First-principles data

FeAc4OS6 (#8); r²SCAN; electrons per atom (filled shells, O 2p) 4.6; band centre from the valence band top (filled shells, O 2p) -3.74 eV; electrons per atom (filled shells, S 3p) 4.6; band centre from the valence band top (filled shells, S 3p) -2.57 eV
C12H19BO3 (#2); r2SCAN+rVV10; nearest neighbours (H–O) 0.98 Å; nearest neighbours (C–H) 1.08 Å; nearest neighbours (C–O) 1.35 Å; nearest neighbours (B–O) 1.37 Å; nearest neighbours (C–C) 1.38 Å
Ba-Sr-Ca compound Ba4SrCa2 (#166); r²SCAN; electrons per atom (filled shells, Ba 5p) 6.0; band centre from the Fermi level (filled shells, Ba 5p) -14.61 eV
V-Cr-Ga compound V4Cr3Ga (#123); r²SCAN; mean spins with what they induce (V) 1.02 μB